InCuAuLi (space group F-43m) was studied in vdW-DF-C09, where its N(E) within ~0.2 eV of EF equals 0.254 states/eV per atom and its average Fermi velocity equals 12.53 10⁵ m/s.
Within r2SCAN+rVV10, SnWSe4 (space group P2/m) is found to have a N(E) within ~0.2 eV of EF of 0.332 states/eV per atom.
B2 LiMg (space group Pm-3m) was studied in PBE, where its N(E) within ~0.2 eV of EF equals 0.417 states/eV per atom, its average Fermi velocity equals 9.182 10⁵ m/s, its shear modulus (VRH average) equals 16.87 GPa, its VRH Young's modulus equals 41.59 GPa, its C11 equals 36.00 GPa and its C12 equals 20.92 GPa.
Ta6CN2 (space group C2/m) (-1.2% biaxial strain parallel to (001)) was studied in PBEsol, where its N(E) within ~0.2 eV of EF equals 0.375 states/eV per atom, its strain energy equals 5.134 meV per atom and its average in-plane normal stress (+ tensile, − compressive) equals -5.059 GPa.
Si5Ge2Sn3 (space group R3m) (-4.5% biaxial strain in the (0001) plane) was studied in r2SCAN, where its N(E) within ~0.2 eV of EF equals 0.262 states/eV per atom.
Within PBEsol, VTi3Si4 (space group Pm) (at 15 GPa) is found to have a N(E) within ~0.2 eV of EF of 0.488 states/eV per atom.
NiSi2 (space group Fm-3m) (at 9 GPa) was studied in r2SCAN, where its N(E) within ~0.2 eV of EF equals 0.263 states/eV per atom and its average Fermi velocity equals 6.937 10⁵ m/s.
InCuOS (space group Pmm2) (same cell size and shape as NaInOS) was studied in WC, where its N(E) within ~0.2 eV of EF equals 0.283 states/eV per atom and its average Fermi velocity equals 2.550 10⁵ m/s.
Within LDA+SOC, niobium disulfide (space group P-3m1) is found to have a N(E) within ~0.2 eV of EF of 0.543 states/eV per atom and an average Fermi velocity of 4.879 10⁵ m/s.
NbVCO (space group R3m) was studied in PBE, where its N(E) within ~0.2 eV of EF equals 0.455 states/eV per atom and its average Fermi velocity equals 4.314 10⁵ m/s.
Within vdW-DF-C09, MnTlCs2Cl6 (space group Fm-3m) is found to have a N(E) within ~0.2 eV of EF of 0.209 states/eV per atom, a spin polarisation of the electronic states near the Fermi level of 100 % and a highest spin moment of any atom of 3.833 μB.
Within SCAN, ordered WSi1.5Ge0.5 (space group Amm2) (remark: doubtful) is found to have a N(E) within ~0.2 eV of EF of 0.073 states/eV per atom.